r2SCAN gives HfRhPdZn (I-4m2, #119) a Hf 5d electron count per atom (filled states) of 3.0, a barycentre of the filled part of the Hf 5d band referenced to the Fermi energy of -3.09 eV, a Rh 4d electron count per atom (filled states) of 8.5, a barycentre of the filled part of the Rh 4d band referenced to the Fermi energy of -2.77 eV, a Pd 4d electron count per atom (filled states) of 9.2 and a barycentre of the filled part of the Pd 4d band referenced to the Fermi energy of -3.99 eV.

r2SCAN gives BaMgAuSn2 (I-4m2, #119) a Sn 5p electron count per atom (filled states) of 3.6 and a barycentre of the filled part of the Sn 5p band referenced to the Fermi energy of -2.38 eV.

r2SCAN predicts that Ba2BiV2O7(PO4) (P21/c) has a V 3d electron count per atom (filled states) of 3.0, a V 3d-band center vs. VBM (occupied states) of -3.07 eV, a P 3p electron count per atom (filled states) of 1.1, a P 3p-band center vs. VBM (occupied states) of -4.56 eV, an O 2p electron count per atom (filled states) of 5.0 and an O 2p-band center vs. VBM (occupied states) of -2.17 eV.

r2SCAN predicts that La6Rh2Sn (C2/m) has a Sn 5s electron count per atom (filled states) of 1.4, a barycentre of the filled part of the Sn 5s band referenced to the Fermi energy of -7.06 eV, a Sn 5p electron count per atom (filled states) of 2.9 and a barycentre of the filled part of the Sn 5p band referenced to the Fermi energy of -1.74 eV.

r2SCAN gives Bi4Mg(P2O7)4 (P1) an O 2p electron count per atom (filled states) of 5.0 and a barycentre of the filled part of the O 2p band referenced to the Fermi energy of -3.32 eV.

r2SCAN predicts that HfPtSi (Pnma, #62) has a Hf 5d electron count per atom (filled states) of 3.2, a barycentre of the filled part of the Hf 5d band referenced to the Fermi energy of -3.01 eV, a Pt 5d electron count per atom (filled states) of 8.9, a barycentre of the filled part of the Pt 5d band referenced to the Fermi energy of -4.67 eV, a Si 3p electron count per atom (filled states) of 3.0 and a barycentre of the filled part of the Si 3p band referenced to the Fermi energy of -4.34 eV.

r2SCAN predicts that Ba2ZnAl4Si3 (P-4m2) has a Si 3p electron count per atom (filled states) of 3.2 and a barycentre of the filled part of the Si 3p band referenced to the Fermi energy of -3.56 eV.

r2SCAN gives Cr5Ir6Al (Immm) a Cr 3d electron count per atom (filled states) of 4.9, a barycentre of the filled part of the Cr 3d band referenced to the Fermi energy of -2.13 eV, an Ir 5d electron count per atom (filled states) of 8.0, a barycentre of the filled part of the Ir 5d band referenced to the Fermi energy of -3.23 eV, an Al 3p electron count per atom (filled states) of 2.4 and a barycentre of the filled part of the Al 3p band referenced to the Fermi energy of -4.33 eV.

r2SCAN gives SrIrPtGe2 (P4/nmm, #129) a Ge 4p electron count per atom (filled states) of 2.9 and a barycentre of the filled part of the Ge 4p band referenced to the Fermi energy of -3.83 eV.

r2SCAN gives Ba4Sr5Zn2 (P2/m, #10) a Ba 5p electron count per atom (filled states) of 6.0, a barycentre of the filled part of the Ba 5p band referenced to the Fermi energy of -14.38 eV, a Zn 3d electron count per atom (filled states) of 10 and a barycentre of the filled part of the Zn 3d band referenced to the Fermi energy of -7.29 eV.

r2SCAN predicts that Fe2GeP (P2_1/c, #14) has a P 3p electron count per atom (filled states) of 3.5 and a barycentre of the filled part of the P 3p band referenced to the Fermi energy of -5.08 eV.

r2SCAN gives TaNb2MoCo2 (Fmm2, #42) a Ta 5d electron count per atom (filled states) of 3.9, a barycentre of the filled part of the Ta 5d band referenced to the Fermi energy of -2.35 eV, a Nb 4d electron count per atom (filled states) of 4.3, a barycentre of the filled part of the Nb 4d band referenced to the Fermi energy of -2.34 eV, a Mo 4d electron count per atom (filled states) of 5.3 and a barycentre of the filled part of the Mo 4d band referenced to the Fermi energy of -2.31 eV.

r2SCAN+rVV10 predicts that InPoI (P21/c) has an In 5s electron count per atom (filled states) of 1.2, an In 5s-band center vs. VBM (occupied states) of -5.09 eV, an In 5p electron count per atom (filled states) of 1.7, a Po 6p electron count per atom (filled states) of 4.1, a Po 6p-band center vs. VBM (occupied states) of -1.86 eV and an I 5p electron count per atom (filled states) of 5.3.

r2SCAN gives La2Ni16Al (R3m, #160) a La 5d electron count per atom (filled states) of 2.5, a barycentre of the filled part of the La 5d band referenced to the Fermi energy of -2.91 eV, a La 4f electron count per atom (filled states) of 0.2, a barycentre of the filled part of the La 4f band referenced to the Fermi energy of -1.87 eV, a Ni 3d electron count per atom (filled states) of 8.8 and a barycentre of the filled part of the Ni 3d band referenced to the Fermi energy of -2.04 eV.

r2SCAN gives NbVPd (P-1, #2) a Nb 4d electron count per atom (filled states) of 4.3, a barycentre of the filled part of the Nb 4d band referenced to the Fermi energy of -2.08 eV, a V 3d electron count per atom (filled states) of 3.9, a barycentre of the filled part of the V 3d band referenced to the Fermi energy of -1.45 eV, a Pd 4d electron count per atom (filled states) of 9.2 and a barycentre of the filled part of the Pd 4d band referenced to the Fermi energy of -3.56 eV.

r2SCAN predicts that Mg4InGa2 (P1, #1) has a Ga 4p electron count per atom (filled states) of 3.0 and a barycentre of the filled part of the Ga 4p band referenced to the Fermi energy of -2.76 eV.

r2SCAN+U gives K2AgFeF6 (Fm-3m, #225) a F 2p electron count per atom (filled states) of 5.7 and a F 2p-band center vs. VBM (occupied states) of -4.32 eV.

r2SCAN gives V3Mn2Rh (P4/mmm) a V 3d electron count per atom (filled states) of 3.9, a barycentre of the filled part of the V 3d band referenced to the Fermi energy of -2.14 eV, a Mn 3d electron count per atom (filled states) of 5.8, a barycentre of the filled part of the Mn 3d band referenced to the Fermi energy of -2.67 eV, a Rh 4d electron count per atom (filled states) of 8.3 and a barycentre of the filled part of the Rh 4d band referenced to the Fermi energy of -3.55 eV.

r2SCAN+rVV10 predicts that C15H5BBr2Cl4F2N2O (P-1, #2) has an O 2p electron count per atom (filled states) of 4.3, an O 2p-band center vs. VBM (occupied states) of -5.39 eV, a N 2p electron count per atom (filled states) of 3.5, a N 2p-band center vs. VBM (occupied states) of -6.11 eV, a Br 4p electron count per atom (filled states) of 4.9 and a Br 4p-band center vs. VBM (occupied states) of -2.90 eV.

r2SCAN gives Y2Ir3Al (R-3m, #166) an Y 4d electron count per atom (filled states) of 2.1, a barycentre of the filled part of the Y 4d band referenced to the Fermi energy of -2.77 eV, an Ir 5d electron count per atom (filled states) of 8.1, a barycentre of the filled part of the Ir 5d band referenced to the Fermi energy of -2.75 eV, an Al 3p electron count per atom (filled states) of 2.2 and a barycentre of the filled part of the Al 3p band referenced to the Fermi energy of -3.69 eV.

r2SCAN+rVV10 gives Ba6TeSe5 (C2/m, #12) a Ba 5p electron count per atom (filled states) of 6.0, a Ba 5p-band center vs. VBM (occupied states) of -12.10 eV, a Te 5s electron count per atom (filled states) of 1.8, a Te 5s-band center vs. VBM (occupied states) of -8.96 eV, a Te 5p electron count per atom (filled states) of 5.4 and a Te 5p-band center vs. VBM (occupied states) of -0.69 eV.

r2SCAN gives PtCuZn2 (P4/mmm, #123) a Pt 5d electron count per atom (filled states) of 9.4, a barycentre of the filled part of the Pt 5d band referenced to the Fermi energy of -3.75 eV, a Cu 3d electron count per atom (filled states) of 9.8, a barycentre of the filled part of the Cu 3d band referenced to the Fermi energy of -3.28 eV, a Zn 3d electron count per atom (filled states) of 10 and a barycentre of the filled part of the Zn 3d band referenced to the Fermi energy of -7.81 eV.

r2SCAN gives Mg3Zn3Ga (C2/m, #12) a Zn 3d electron count per atom (filled states) of 10, a barycentre of the filled part of the Zn 3d band referenced to the Fermi energy of -7.75 eV, a Ga 4s electron count per atom (filled states) of 1.6, a barycentre of the filled part of the Ga 4s band referenced to the Fermi energy of -6.63 eV, a Ga 4p electron count per atom (filled states) of 3.5 and a barycentre of the filled part of the Ga 4p band referenced to the Fermi energy of -3.25 eV.

r2SCAN+U predicts that Mg8V5O16 (P1, #1) has a V 3d electron count per atom (filled states) of 3.1, a V 3d-band center vs. VBM (occupied states) of -2.68 eV, an O 2p electron count per atom (filled states) of 5.3 and an O 2p-band center vs. VBM (occupied states) of -4.09 eV.

r2SCAN+U+rVV10 gives TlCdFe2Cl8 (P1, #1) a Tl 6s electron count per atom (filled states) of 2.0, a Tl 6s-band center vs. VBM (occupied states) of -3.57 eV, a Tl 6p electron count per atom (filled states) of 0.7, a Cd 4d electron count per atom (filled states) of 10, a Cd 4d-band center vs. VBM (occupied states) of -7.95 eV and a Fe 3d electron count per atom (filled states) of 6.0.

r2SCAN predicts that LaAgIn (P-6m2, #187) has an In 5s electron count per atom (filled states) of 1.2, a barycentre of the filled part of the In 5s band referenced to the Fermi energy of -5.56 eV, an In 5p electron count per atom (filled states) of 2.4 and a barycentre of the filled part of the In 5p band referenced to the Fermi energy of -1.65 eV.

r2SCAN+rVV10 gives C30H30N2O16Tm2 (P-1) a C 2p electron count per atom (filled states) of 2.6, a C 2p-band center vs. VBM (occupied states) of -4.48 eV, an O 2p electron count per atom (filled states) of 4.7 and an O 2p-band center vs. VBM (occupied states) of -2.83 eV.

r2SCAN+rVV10 gives C13H22O5 (P-1, #2) a C 2p electron count per atom (filled states) of 2.8, a C 2p-band center vs. VBM (occupied states) of -4.64 eV, a H 1s electron count per atom (filled states) of 0.7, a H 1s-band center vs. VBM (occupied states) of -4.70 eV, an O 2p electron count per atom (filled states) of 4.5 and an O 2p-band center vs. VBM (occupied states) of -3.49 eV.

r2SCAN predicts that Cs2Rb2PtO4 (C2/m, #12) has an O 2p electron count per atom (filled states) of 5.1 and an O 2p-band center vs. VBM (occupied states) of -2.61 eV.

r2SCAN+rVV10 predicts that C38H22Br2N2O6Zn (P-1, #2) has a C 2p electron count per atom (filled states) of 2.7, a C 2p-band center vs. VBM (occupied states) of -5.16 eV, an O 2p electron count per atom (filled states) of 4.7, an O 2p-band center vs. VBM (occupied states) of -3.66 eV, a Br 4p electron count per atom (filled states) of 5.0 and a Br 4p-band center vs. VBM (occupied states) of -2.67 eV.

r2SCAN predicts that Pd15AuBi4 (P4/mmm, #123) has a Pd 4d electron count per atom (filled states) of 9.3, a barycentre of the filled part of the Pd 4d band referenced to the Fermi energy of -2.74 eV, an Au 5d electron count per atom (filled states) of 9.7, a barycentre of the filled part of the Au 5d band referenced to the Fermi energy of -3.94 eV, a Bi 6s electron count per atom (filled states) of 1.7 and a barycentre of the filled part of the Bi 6s band referenced to the Fermi energy of -11.47 eV.

r2SCAN+rVV10 gives Rb3AuClF (P2_1/m, #11) a Rb 4p electron count per atom (filled states) of 6.0, a Rb 4p-band center vs. VBM (occupied states) of -9.69 eV, an Au 5d electron count per atom (filled states) of 10, an Au 5d-band center vs. VBM (occupied states) of -1.11 eV, a Cl 3p electron count per atom (filled states) of 5.8 and a Cl 3p-band center vs. VBM (occupied states) of -1.92 eV.